Compound; Symmetry; Functional; Bandwidth of hyperbolic dispersion [eV]; ⟨ε2^inter⟩ (800–2500 nm)
SnZnPd4Sc2; R-3m; r2SCAN; 0.00; 40
AlMgLa2O6; R-3; r2SCAN; 0.00; 4.8
Zn8Au; I4/mmm; r2SCAN; 0.00; 73
SnCa; I4/mmm; r2SCAN; 0.00; 19
Au3Pt2; R-3m; r2SCAN; 0.00; 54
Zn3Cu2Ca4; C2/m; r2SCAN; 0.00; 44
PtZnGe; P4/nmm; r2SCAN; 0.00; 43
Sn2CuNi4Y; R-3m; r2SCAN; 0.00; 36
In5Cu2Sr; Immm; r2SCAN; 0.00; 49
Mg2Cu5Ga4; Fmmm; r2SCAN; 0.00; 47
TiRhAuZn; P4mm; r2SCAN; 0.00; 46
Rh12Zr3Sc; P4/mmm; r2SCAN; 0.00; 48
In2La4C; I4_1/amd; r2SCAN; 0.00; 31
In3YLa2; P4/mmm; r2SCAN; 0.00; 39
YMg11In; C2/m; r2SCAN; 0.00; 63
BiIn2; Fmmm; r²SCAN+rVV10; 0.00; 51
In3PtSr3Ge2; P-62m; r2SCAN; 0.00; 22
YCuZn6; R-3m; r2SCAN; 0.00; 55
SnGaSc4C2; P-6m2; r2SCAN; 0.40; 16
Ti6BAs2; P-62m; r2SCAN; 0.00; 39
Al3AgSc4; P4/mmm; r2SCAN; 0.00; 31
Pt2HfSc; Cmcm; r2SCAN; 0.00; 38
SrLa8Co4; I4/m; r2SCAN; 0.00; 40
Al2Zn3Mg2; C2/m; r2SCAN; 0.00; 66